First-principles data

r²SCAN+rVV10 run on one strontium atom on an unsupported 1H-MoTe2 monolayer with a pair of tellurium vacancies stacked directly above one another in the two faces, at its deepest site finished: distance from the sheet's mid-plane = 0.00 Å, q_Bader(Sr) = 1.48 e, Hirshfeld moment on Sr = 0.00 Bohr magnetons, net magnetic moment (spin) = 0.0 Bohr magnetons, shortest strontium–molybdenum distance = 3.60 Å, shortest strontium–tellurium distance = 3.61 Å
r²SCAN+rVV10 run on one Sr atom on free-standing graphene with a six-atom hole (one ring) whose 6 rim atoms each carry one F, at the transition state for passing through finished: distance from the sheet's mid-plane = 1.01 Å, q_Bader(Sr) = 1.68 e, Hirshfeld moment on Sr = 0.00 Bohr magnetons, net magnetic moment (spin) = 0.0 Bohr magnetons, shortest strontium–fluorine distance = 2.25 Å, shortest strontium–carbon distance = 2.62 Å
r²SCAN+rVV10 run on single Sr atom on suspended 1H-MoS2 monolayer with a 21.8° 5-7 tilt grain boundary having S-S bonds, at the transition state for passing through finished: distance from the sheet's mid-plane = 0.00 Å, q_Bader(Sr) = 1.22 e, Hirshfeld moment on Sr = 0.10 Bohr magnetons, net magnetic moment (spin) = 2 Bohr magnetons, shortest strontium–sulfur distance = 2.69 Å, shortest strontium–molybdenum distance = 2.77 Å
r²SCAN+rVV10 run on single Si atom on free-standing 1H-WSe2 (monolayer), two Se vacancies, one per face, at the shortest possible distance, where it lands (remark: bonds of the sheet break open) finished: distance from the midplane of the sheet = 1.23 Å, q_Bader(Si) = 0.32 e, μ_Si (PAW sphere) = 0.00 Bohr magnetons, closest Si···W contact distance between guest and sheet = 2.34 Å, maximum displacement of the membrane atoms = 0.41 Å, net spin moment = 0.00 Bohr magnetons